Simulation summary

Experiment gives Mo (Im-3m) a mean surface energy of 1.96 J/m² (solid at melting point). With revPBE, we obtain for the (111) face of Mo (t_film = 6.4 Å) (remark: doubtful: it includes the strain energy of another functional's geometry) a surface energy of 3.14 J/m2.
Calculations on I substituting for Te in NiAs-type ZrTe (P63/mmc) (1 in 18) with PBE yield a lattice constant a of 3.748 Å, a lattice constant c of 7.937 Å, a mean distance from the doped site to its 6 nearest neighbours of 2.976 Å and a change in volume per atom of 0.099 %.
Calculations on a manganese atom occupying a ruthenium lattice site in orthorhombic RuS2 (Pnnm, no. 58) (site fraction 1/8) with PBE yield a net spin moment of the cell of 1 μB and a largest spin moment on one atom of 1.114 μB.
Calculations on a neutral silicon vacancy in pyrite-type SiP2 (Pa-3, no. 205) (24-atom host supercell) with LDA yield a density of states within about 0.4 eV of the Fermi level of 0.309 states/eV per atom.
Calculations on a film, in (11-20) orientation, of AuCd (approx. thickness 8 Å, Li instead of the outermost Cd) with PBE yield a calculated band gap of 0.00 eV.
With PET-OMat-S (machine-learned potential), we obtain for monoclinic MgAlSi4 (P2/m, no. 10) a volume of 18.6 Å³/atom.
With PBE, we obtain for a freestanding sheet of SnSb2S2Te2 (biaxially strained in-plane by -0.5%) (remark: doubtful) an ionization potential of 4.36 eV.
With LDA, we obtain for the (11-20) face of rhombohedral YTaC2 (R-3m, no. 166) (t_film = 4.9 Å) a surface energy of 3.11 J/m2.